First-principles data

PBE0-D3(BJ)//ωB97X-D3(BJ) predicts that the gas-phase conversion of HfI₄ to Hf(CH₃S)I₃ via protonolysis by CH₃SH with release of HI (remark: the same calculation in ωB97M-V missed its lab check on transition metals' reaction enthalpies) has an enthalpy change from reactants to products at 298 K of 46.1 kJ/mol. CCSD(T)//ωB97X-D3(BJ) predicts that the vapour-phase ligand metathesis SiH₂(CH₃)(N(CH₃)₂) + AlH₃ → SiH₃N(CH₃)₂ + AlH₂(CH₃) (remark: not checked against measurements) has an enthalpy change from reactants to products at 298 K of 2.6 kJ/mol. CCSD(T)//ωB97X-D3(BJ) gives the gas-phase conversion of HfCl₃I to HfCl₂I₂ via protonolysis by HI with release of HCl (remark: the same calculation in ωB97M-V missed its lab check on transition metals' reaction enthalpies) an enthalpy change from reactants to products at 298 K of 11.7 kJ/mol. PW6B95-D3(BJ)//ωB97X-D3(BJ) predicts that the gas-phase protolysis SiBr4 + CH3SH → SiBr3SCH3 + HBr has an enthalpy change from reactants to products at 298 K of 13.7 kJ/mol. PBE0-D3(BJ)//ωB97X-D3(BJ) predicts that the gas-phase abstraction Cu(Me-amd) + Cl → Cu(CH₃NC(CH₃)NCH₂) + HCl (Me-amd: N,N'-dimethylacetamidinate) (remark: the same calculation in ωB97M-V missed its lab check on transition metals' reaction enthalpies) has an enthalpy change from reactants to products at 298 K of -111.3 kJ/mol. ωB97M-V//ωB97X-D3(BJ) gives the gas-phase protonolysis of (EtCp)Rh(CO)2 by HCl, giving RhCl(CO)₂ and EtCpH (EtCpH: 1-ethylcyclopentadiene) (remark: this method missed its lab check on transition metals' reaction enthalpies) an enthalpy change from reactants to products at 298 K of 99.9 kJ/mol, a reaction Gibbs free energy (T = 100 °C, p = 1 bar) of 82.1 kJ/mol, a reaction Gibbs free energy (T = 200 °C, p = 1 bar) of 77.1 kJ/mol, a reaction Gibbs free energy (T = 300 °C, p = 1 bar) of 72.3 kJ/mol and a reaction Gibbs free energy (T = 400 °C, p = 1 bar) of 67.6 kJ/mol.